We ran DFT-HSE06 on Zn2SnTe2Se2 (P2) (external pressure of 2 GPa) and found that its theoretical minimum direct band gap is 0.608 eV.

We ran vdW-DF2 on zincblende cadmium sulfide and found that its theoretical E_gap is 0.65 eV. As measured, it has a band gap of 2.4 eV (sphalerite).